TiNiGe half-Heusler; OFR2; theoretical minimum direct band gap 1.529 eV